First-principles data

r²SCAN+rVV10 run on short-circuited Ru(0001)/HfO2(001)/Ru(0001) capacitor with a polar Pca2_1 film, 8 cation planes thick, hcp Ru strained to fit the film, abrupt single-domain model, polarization counted from cubic fluorite, at the interface that the polarization points away from (remark: not checked against measurements; the electrode is strained by up to 6.4%) finished: interfacial separation (outermost film cations to first electrode plane) = 3.03 Å, buckling of the first electrode layer = 0.16 Å, total Bader charge in the interface-side half of the electrode slab = 1.95 e/nm², mean O Bader charge (outermost O sites of the film) = -1.20 e, furthest extent of the film's oxygen beyond its last cation layer towards the electrode = 1.31 Å